{"formula": "Na4Cl3Br", "sg": "Pm-3m", "xc": "r²SCAN", "formation energy [eV atom⁻¹]": -2.04}
{"formula": "Zn3Hg2S2Te3", "sg": "Imm2", "xc": "DFT-LDA", "remark": "doubtful: it includes the strain energy of another functional's geometry", "formation energy [eV atom⁻¹]": -0.37}
{"formula": "Ag2GeSe2Te", "sg": "Imm2", "xc": "r²SCAN", "formation energy [eV atom⁻¹]": -0.19}
{"formula": "AlSc3GeO8", "sg": "Cm", "xc": "MACE-MPA-0+D3(BJ) (machine-learned potential)", "formation energy [eV atom⁻¹]": -3.11}